Calculated properties

With r²SCAN, we obtain for IrAu₄Zn₅ [P4/mmm, no. 123] an ε_1 at 633 nm of -15 and an imaginary permittivity ε″ at 633 nm of 11. With r2SCAN+rVV10, we obtain for RbBeCrTe₃ [Cmcm, no. 63] a DOS(E_F) of 0.14 per eV per atom.